When a (011)-oriented surface of Mn3(PO4)2 (manganese(II) phosphate) (P21/c, No. 14) is calculated with r²SCAN+rVV10, the surface energy per unit area is 0.68 J/m².
When a (110)-oriented surface of Co3B (tricobalt boride) (Pnma, No. 62) is calculated with r2SCAN meta-GGA, the surface energy per unit area is 2.54 J/m².
We ran r2SCAN meta-GGA on the (112) surface of Cu9SbAs2S12 (I-42m) and found that its surface energy per unit area is 0.36 J/m².
We ran r2SCAN meta-GGA on a (011)-oriented surface of Y16Al15RuO48 (P-1, No. 2) and found that its surface energy per unit area is 1.69 J/m².
We ran r2SCAN meta-GGA on a (102)-oriented surface of Ca4OsN4 (P-1, No. 2) and found that its surface energy per unit area is 0.88 J/m².
We ran r2SCAN meta-GGA on a (113)-oriented surface of Cr2B (dichromium boride) (Fddd, No. 70) and found that its surface energy per unit area is 3.31 J/m².
We ran r2SCAN meta-GGA on a (100)-oriented surface of Cu7In8SnTe16 (I-4, No. 82) and found that its surface energy per unit area is 0.24 J/m².
We ran r2SCAN meta-GGA on a (100)-oriented surface of CoAu2O5 (C2, No. 5) and found that its surface energy per unit area is 0.98 J/m².
When a (310)-oriented surface of Sc3MgN (Pm-3m, No. 221) is calculated with r2SCAN meta-GGA, the surface energy per unit area is 1.55 J/m².
When the (10-10) surface of Er2FeIr3 (P63/mmc) is calculated with r2SCAN meta-GGA, the surface energy per unit area is 2.13 J/m².
We ran r2SCAN meta-GGA on a (311)-oriented surface of Sc6Mg2N (Fm-3m, No. 225) and found that its surface energy per unit area is 1.47 J/m².
We ran r2SCAN meta-GGA on the (10-10) surface of ThRu3B2 (P6/mmm) and found that its surface energy per unit area is 2.31 J/m².
When a (10-17)-oriented surface of RbNdS2 (R-3m, No. 166) is calculated with r²SCAN+rVV10, the surface energy per unit area is 0.56 J/m².
When the (001) surface of ScNi2Si2 (I4/mmm) (no spin) is calculated with r2SCAN meta-GGA, the surface energy per unit area is 1.93 J/m².
When a (20-23)-oriented surface of Hf4SiN3 (P63/mmc, No. 194) is calculated with r2SCAN meta-GGA, the surface energy per unit area is 1.93 J/m².
When the (105) surface of TmCo2Ge2 (I4/mmm) is calculated with r2SCAN meta-GGA, the surface energy per unit area is 1.43 J/m².
When a (001)-oriented surface of Sr4Ge3O10 (I4/mmm, No. 139) is calculated with r2SCAN meta-GGA, the surface energy per unit area is 0.66 J/m².
When a (20-3)-oriented surface of Zr6Mn7 (C2/m, No. 12) is calculated with r2SCAN meta-GGA, the surface energy per unit area is 1.88 J/m².
When the (102) surface of Rh2CdSi (P4/mmm) is calculated with r2SCAN meta-GGA, the surface energy per unit area is 1.55 J/m².
We ran r²SCAN+U on a (-111)-oriented surface of NiAsO3 (P1, No. 1) (remark: may be polar) and found that its surface energy per unit area is 0.80 J/m².
When the (401) surface of ScHf5N4 (C2/m) is calculated with r2SCAN meta-GGA, the surface energy per unit area is 2.14 J/m².
We ran r2SCAN meta-GGA on a (001)-oriented surface of Mn3Pd5 (Cmmm, No. 65) and found that its surface energy per unit area is 1.69 J/m².
We ran r2SCAN meta-GGA on a (331)-oriented surface of cubic Laves phase lanthanum dialuminide and found that its surface energy per unit area is 1.11 J/m².
When a (100)-oriented surface of TiRhGe (Pnma, No. 62) is calculated with r2SCAN meta-GGA, the surface energy per unit area is 2.00 J/m².
We ran r2SCAN meta-GGA on the (105) surface of NdMn2Si2 (I4/mmm) and found that its surface energy per unit area is 1.47 J/m².
When a (101)-oriented surface of Zr4BN3 (Cmcm, No. 63) is calculated with r²SCAN+rVV10, the surface energy per unit area is 2.02 J/m².
We ran r2SCAN meta-GGA on the (111) surface of Mg4AuHg3 (P4/mmm) and found that its surface energy per unit area is 0.72 J/m².
We ran r2SCAN meta-GGA on a (10-14)-oriented surface of LiMg2IO6 (R3, No. 146) (remark: may be polar) and found that its surface energy per unit area is 1.28 J/m².
When a (110)-oriented surface of MgCd3S4 (Pmn21, No. 31) is calculated with r2SCAN meta-GGA, the surface energy per unit area is 0.46 J/m².
When a (110)-oriented surface of Hf4Cd2N (Fd-3m, No. 227) is calculated with r²SCAN+rVV10, the surface energy per unit area is 1.95 J/m².
We ran r2SCAN meta-GGA on a (110)-oriented surface of η-carbide-type Ti4Ni2O and found that its surface energy per unit area is 2.45 J/m².
When a (10-11)-oriented surface of Ag18FeN6Se5O18 (P3, No. 143) is calculated with r2SCAN meta-GGA (remark: may be polar), the surface energy per unit area is 0.58 J/m².